First-principles data

amorphous phase of In-Ga-Zn-O with 3:1:2 cation stoichiometry, O atom (bonded to 2 In and 1 Zn; 2.56 Å from the defect) at an O vacancy (charge +2; the missing O was bonded to 3 In; nearest metals In at 2.1 Å, In at 2.2 Å, In at 2.6 Å, In at 2.7 Å and Zn at 3.6 Å); HSE06 on r2SCAN geometries (remark: such values missed their lab check; a learned potential made the glass); ¹⁷O quadrupolar coupling constant C_Q 5.33 MHz
amorphous In-Ga-Zn oxide (In:Ga:Zn = 1:3:2), O atom (neighbours Ga at 1.84 Å (which has 4 O), Ga at 1.87 Å (3 O), Ga at 1.93 Å (5 O); 2.26 Å from the defect) at an O vacancy (charge +1; the missing O was bonded to 1 Ga and 3 Zn; nearest metals Zn at 1.4 Å, Ga at 1.6 Å, Ga at 3.2 Å, Zn at 3.2 Å and Ga at 3.6 Å); LAK on r2SCAN geometries (remark: a learned potential made the glass; this form is never the stable one in HSE06); atomic s spin population ρ$_s$ in the PAW sphere 0.005 electrons; p-orbital spin population in the atom's PAW sphere 0.063 electrons
SiBr$_2$I$_2$* → SiBrI$_2$* + Br* on the Si-terminated C54-TiSi$_2$(111) surface; harmonic transition-state theory on optB88-vdW//rev-vdW-DF2 (remark: the same calculation in rev-vdW-DF2 missed its lab check on barriers; the path may rise further; only an estimate, as no saddle converged; further bonds break past the saddle); log10 of the forward rate constant in s⁻¹ at 200 °C 10.0; log10 of the forward rate constant in s⁻¹ at 300 °C 10.5; log10 of the forward rate constant in s⁻¹ at 400 °C 10.9; common logarithm of the rate constant of the back reaction in s⁻¹ per site, at 300 °C and unit coverages 0.9; log10 of the probability of reaction per surface impingement from the gas at 300 °C -0.8
gaseous HfF3(OH), name: trifluoro(hydroxo)hafnium; ωB97X-D3(BJ); Hf(center)–F(ligand) distance 1.913 Å; interatomic distance d(Hf-O) 1.907 Å; F–Hf–F angle 109 degrees; angle between the Hf–F and Hf–O bonds 110 degrees
La$_2$Ni$_5$C$_3$ in P4/mbm, r2SCAN-relaxed structure; r2SCAN + SOC + Boltzmann transport with a constant relaxation time (remark: the same calculation in r2SCAN missed its lab check on Hall coefficients for a constant mean free path); ordinary Hall coefficient R$_0$ at 295 K in a weak field parallel to a (negative for electron-like carriers) 69.4 ×10⁻¹⁰ m³/C; low-field ordinary Hall coefficient R$_H$ at 295 K for B ∥ c 102 ×10⁻¹⁰ m³/C; 295 K ordinary Hall coeff. (low field, avg. over directions, − for electrons, + for holes) 80.4 ×10⁻¹⁰ m³/C
AlN(0001) surface with three F atoms per four surface Al atoms, surface Al atom (bonded to F and 3 N; 1.8 Å below the adsorbate-free surface's top heavy atom; Al-F 1.80 Å, Al-N 1.88 Å) beside reacted HCl (split into Cl (on Al) and H (on F)), surface coverage 1.00 nm⁻²; r2SCAN ΔSCF on r2SCAN+rVV10 geometries (remark: its lab check passed, but had no case like this; the slab has an unscreened polarization field; the slab's own field lowers the top's lines by roughly 0.55 eV against the substrate's; its calibration, in a metal, may not carry over; other products may be lower); Al 2p3/2 XPS peak position on a binding-energy scale zeroed at the adsorbate-free surface's vacuum level and calibrated with one measured line 80.56 eV
BHF$_2$* dissociation to BHF* + F* at the (110) surface of molybdenum; rev-vdW-DF2 (remark: this method missed its lab check); activation barrier relative to the adsorbed reactant 0.31 eV; transition-state energy relative to the gas-phase reactant -0.86 eV
transition state of the gas-phase reaction RuCp2 + C6H5OH → Ru(OC6H5)Cp + CpH, singlet path; second reactant: a molecular model of a phenolic hydroxyl; surface modeled: an oxidised carbon mask, or a resist; ωB97X-D3(BJ); Ru-C distance (breaking bond) 2.18 Å; Mayer bond order of the scissile ruthenium–carbon bond 1.32; H-O distance (breaking bond) 1.27 Å; Mayer bond order of the scissile hydrogen–oxygen bond 0.35; distance between the Ru and O atoms of the bond being made 2.11 Å; MBO(Ru···O) for the bond being formed 0.35
aqueous [Au(NH3)3(OH)]²⁺, square planar, singlet; B3LYP-D4/C-PCM with no outer waters; shortest bond length from Au to ammonia 2.048 Å; longest bond length from Au to ammonia 2.071 Å; Au–O(hydroxide) bond distance 1.976 Å
EtOH adsorbed on amorphous SiO2 with 4.1 OH per nm², coverage 0.69 per nm², intact; r2SCAN+rVV10 (remark: one small patch, and a learned potential made the glass; the surface is metastable, as it has a lower form); sum of the net atomic Bader charges over the adsorbate 0.04 e; vacuum level shift upon adsorption -0.11 eV
amorphous form of InGaZnO$_4$, O atom (bonded to 1 In, 1 Ga and 2 Zn at 1.84 to 2.30 Å), pristine, quenched model 1; LAK on r2SCAN geometries (remark: such values missed their lab check; a learned potential made the glass); ¹⁷O quadrupolar coupling constant C_Q -3.46 MHz
Si(001)-(2×1):H with non-rebonded SB steps, reaction SiHCl3(g) + H* → SiHCl2* + HCl(g) (exchange with a surface group; the two bonds swap partners) at a surface Si atom at a step's edge, 4.73 nm² surface cell; transition-state theory on r2SCAN+rVV10 (remark: not checked against measurements); log k (base 10, s⁻¹) referenced to the adsorbed state, T = 800 °C 1.8